Formula; Space group; Case; Functional; Remark; Magnetic moment per atom [μB/atom]
cubic TiVRuSn; F-43m, #216; (110)-oriented surface, film 8.9 angstroms in thickness; r2SCAN; -; 0.75
MnSi2; I4/mmm; (001) surface, 11.0 Å film; LDA (VWN); -; 0.11
orthorhombic Fe5Ir; Cmmm, #65; (010)-oriented surface, film 17.3 angstroms in thickness; HSE06; -; 2.69
tetragonal NpS2; P4/nmm, #129; -; HSE06; -; 1.27
Ta3Mo2Fe; P4/mmm; (110) surface, 8.9 Å film; HSE06; -; 0.25
cubic TiTaMnIr; F-43m, #216; (110)-oriented surface, film 8.7 angstroms in thickness; rMS-RPBEl; doubtful; 0.07
lacunar spinel V4GaSe8; F-43m; (001) surface, 5.0 Å film; HISS; doubtful; 0.54
monoclinic MnCo3Ni6; P21/m, #11; -; r2SCAN; -; 1.36
hexagonal TiCu2; P63/mmc, #194; (10-10)-oriented surface, film 8.3 angstroms in thickness; HSE06; -; 0.64
tetragonal Cr3Ru; P4/mmm, #123; (110)-oriented surface, film 8.0 angstroms in thickness; PBEsol; doubtful; 0.23
cubic Ti4Mn16AlGa3; P-43m, #215; -; r2SCAN; doubtful: the cells may be in different spin or electronic states, so their differences needn't come from the stated change; 0.55
Li6Ce2Bi3As; Cm; -; PBEsol; -; 0.16